Simulation summary

r²SCAN gives BaGa12O19 (barium hexagallate) [P6_3mc] an average QTAIM charge of Ba of 1.61 e, an average QTAIM charge of Ga of 1.99 e and an average QTAIM charge of O of -1.34 e.

r²SCAN predicts that La2Ag2In3 [Cmcm] has an atomic volume of 26.6 Å³ per atom.

r2SCAN+rVV10 gives NiCoS4 [P2/m] a CIELAB lightness of 78, a CIELAB red-green coordinate a* of -2, a CIE 1976 b* coordinate of 3 and a C*_ab of 3.

r2SCAN+rVV10 predicts that Cs2KGaI4 [P2/m] has a nearest-neighbour Ga–I distance of 3.38 Å, a nearest-neighbour K–I distance of 3.48 Å and a nearest-neighbour Cs–I distance of 3.75 Å.

r²SCAN gives Sc2InC [R-3m] a scandium 3d occupation number per atom of 1.7, an indium 5s occupation number per atom of 1.3, a mean energy of the filled indium 5s states measured from the Fermi level of -4.92 eV, an indium 5p occupation number per atom of 2.3, a mean energy of the filled indium 5p states measured from the Fermi level of -1.94 eV and a carbon 2p occupation number per atom of 3.5.

r2SCAN+U gives V25O32 [P1] an atomic volume of 10.4 Å³ per atom.

r²SCAN gives Sc4TiN4 [I4/m] an average QTAIM charge of Sc of 1.71 e, an average QTAIM charge of Ti of 0.91 e and an average QTAIM charge of N of -1.93 e.

r2SCAN+rVV10 shifted to the HSE06 gap predicts that CsAcSnS3 [P2_1/m] has a long-wavelength refractive index of 2.33, an electronic contribution to the dielectric constant of 5.45, a RI at 589 nm of 2.52, an optical anisotropy Δn in the long-wavelength limit of 0.362, a Δn(589 nm) of 0.828 and an energy at which direct absorption first reaches 1 per micrometre of 1.82 eV.

r²SCAN gives CaIr2Zn5 [Immm] a N(E_F) of 0.33 per eV per atom.

r²SCAN predicts that AgNi2S3 [P-3m1] has a total magnetic moment per atom of 0.00 μ_B/atom.

r²SCAN predicts that SrRh2Zn3 [P6/mmm] has a reflectivity at 450 nm of 46 %, a reflectivity at 550 nm of 44 %, a reflectivity at 633 nm of 50 % and a reflectivity at 650 nm of 51 %.

r²SCAN gives the 121Sb Mössbauer spectrum of Sc8SbTe3 [Pm] a site-averaged isomer shift δ_IS (rel. to InSb) of 2.02 mm/s.

HSE06 gives BaSbTeO6 [P312] a theoretical band gap E_g of 0.06 eV.

r²SCAN predicts that LaH2At [Pmmn] has a H quadrupolar coupling constant C_Q (absolute value) of 0.023 MHz, a highest zero-field quadrupole resonance frequency of the H nuclei of 0.019 MHz, an electric field gradient V_zz at At of 32.7 ×10²¹ V/m² and an EFG asymmetry (At) of 0.04.

r²SCAN gives NaCuAsO4 [P2_1/c] a ∂E_g/∂p of 14.0 meV/GPa, a theoretical V(dE_g/dV) of -1.17 eV, a theoretical slope of the minimum direct gap vs. ln(V/V_0) of -1.10 eV, a normalized volume derivative of the magnetic moment, (V/M)(dM/dV) of -0.08 and a bulk modulus of 83.4 GPa.

r2SCAN+rVV10 shifted to the HSE06 gap gives Cs3Pm2TbSe6 [C2/m] a long-wavelength refractive index of 2.29, an electronic contribution to the dielectric constant of 5.24, a RI at 589 nm of 2.44, an optical anisotropy Δn in the long-wavelength limit of 0.084, a Δn(589 nm) of 0.120 and an Abbe coefficient of 9.9.